{"formula": "a Si dangling bond (backed by two N and one O) with Sb in place of the Si near the interface of SiO2 on Si3N4", "case": "0.7 Å into the amorphous Si3N4 from interface 2", "xc": "HISS", "remark": "one site in one model; shallow levels aren't counted", "preferred charge state for a Fermi level at the valence band top of amorphous Si3N4 [e]": 0.00, "thermodynamically stable charge state for E_F at the a-Si3N4 CBM [e]": -2}